First-principles data

1. zinc-blende AlP in F-43m, (110) surface, 5.8 Å film: LDA CBM depth below vacuum 5.56 eV
2. ordered In0.5Ga0.5P in P3m1, (11-20) face, 8.0 Å slab: r2SCAN CBM depth below vacuum 3.68 eV
3. SnCs2I6 double perovskite, (111) face, 7.0 Å slab: PBE0@PBE CBM depth below vacuum 4.66 eV
4. zinc-blende AlAs in F-43m, (110) surface, 14.2 Å film: HSE06@PBE CBM depth below vacuum 4.21 eV; vs experiment: AlAs (zincblende, F-43m): electron affinity 3.51 eV (298 K)
5. MoCrW2O12 in Cm, free-standing 2D crystal, 1 monolayer: rVV10 (remark: doubtful) CBM depth below vacuum 7.00 eV
6. diamond-cubic Ge, (311) face, 8.7 Å layer with hydrogen surface passivation: r2SCAN CBM depth below vacuum 3.60 eV
7. InAlO3 in P63/mmc, (10-10) surface, 8.5 Å film: PBE+D3(BJ) CBM depth below vacuum 4.29 eV
8. t-ZrO2, (100) face, 9.0 Å slab: PBE0@PBE CBM depth below vacuum 1.02 eV; vs experiment: ZrO2 (phase not stated): electron affinity 2.07 eV
9. zinc blende CdSe, (110) face, 4.4 Å slab: revPBE CBM depth below vacuum 3.74 eV; vs experiment: CdSe (P63mc): electron affinity 4.95 eV (approximate value)
10. In3PSb2 in Imm2, (010) face, 13.4 Å slab: HSE03 CBM depth below vacuum 3.93 eV
11. P-AuBr, free-standing 2D crystal, 1 monolayer: rev-vdW-DF2 CBM depth below vacuum 3.72 eV
12. ordered AlSe0.5S0.5 in R3m, free-standing 2D crystal, 1 monolayer: HSE03 CBM depth below vacuum 3.82 eV
13. CdCaF4 in R-3m, (11-20) face, 7.6 Å slab: PBE CBM depth below vacuum 2.90 eV
14. ordered Mg0.25Zn0.75O in P3m1, (11-20) face, 8.1 Å slab: PBE+D3(BJ) CBM depth below vacuum 3.66 eV
15. ordered Si0.5Sn0.5 in Pmm2, (100) face, 6.3 Å layer with hydrogen surface passivation: PBEsol CBM depth below vacuum 3.34 eV
16. AlIn4P2As3 in C2, (100) face, 18.7 Å slab: SCAN CBM depth below vacuum 3.48 eV
17. ordered Ge0.5Si0.5O2 in I41md, (110) face, 6.5 Å slab: HSE06@PBE CBM depth below vacuum 5.02 eV
18. Ga3PAs2 in Imm2, (010) face, 11.8 Å slab: PBE CBM depth below vacuum 3.80 eV
19. SnNaP in P63mc, (11-20) face, 9.8 Å slab: TPSS CBM depth below vacuum 3.47 eV
20. defect stannite In2ZnSe4 in I-42m, (101) face, 5.2 Å slab: PBE CBM depth below vacuum 4.82 eV
21. Sn2HfS5Se in Cm, free-standing 2D crystal, 1 monolayer: PBE+D3(BJ) CBM depth below vacuum 5.52 eV
22. Ga2AlSb3 in I-4m2, (100) surface, 6.6 Å film: r2SCAN CBM depth below vacuum 4.65 eV
23. PbFCl-type BaFI, (100) face, 11.5 Å slab: RPBE CBM depth below vacuum 1.49 eV
24. HfSiC2 in R3m, (11-20) face, 8.2 Å slab: PBE0@PBE CBM depth below vacuum 2.41 eV
25. ordered Si0.5Ge0.25Sn0.25 in R3m, (11-20) face, 8.2 Å layer with hydrogen surface passivation: PBE CBM depth below vacuum 3.48 eV
26. GaLiCl4 in C2/m, free-standing 2D crystal, N = 2 layers: PBE+D3(BJ) CBM depth below vacuum 4.54 eV
27. Zn4MnSe5 in R3m, (11-20) face, 6.1 Å slab: PBE CBM depth below vacuum 4.47 eV
28. InGa2Sb3 in P3m1, (11-20) face, 8.8 Å slab: PBEsol CBM depth below vacuum 3.99 eV
29. TiSnO4 in I-4m2, (100) surface, 5.7 Å film: r2SCAN CBM depth below vacuum 4.04 eV
30. hexagonal ZnTe in P63mc, (10-10) face, 7.4 Å slab: HSE06@PBE CBM depth below vacuum 3.04 eV; vs experiment: ZnTe (cubic, F-43m): electron affinity 3.53 eV (298 K)
31. HfTiSrBaO6 in I-4, (100) face, 5.7 Å slab: PBEsol CBM depth below vacuum 1.33 eV
32. trirutile Ta2CoO6, (001) face, 9.0 Å slab: HSE06 CBM depth below vacuum 3.88 eV